First-principles data

formula & system & theory & remark & Hf 4f7/2 binding energy (referenced to the vacuum level of the adsorbate-free surface, calibrated to one measured line) [eV] \\
\hline
clean monoclinic HfO2(001) slab & surface Hf atom (bonded to 4 O, and to 2 Cl of the adsorbate; 0.8 Å below the adsorbate-free surface's top heavy atom) beside intact adsorbed ZrCl4, coverage 0.95 per nm² & PBEsol ΔSCF on r2SCAN+rVV10 geometries & its lab check passed, but had no case like this; the surface is metastable, as it has a lower form; partly dissociated, with a bond stretched by over 18%; its calibration, in a metal, may not carry over; a bond of the surface opens; less sure for a transition metal in a compound & 22.04 \\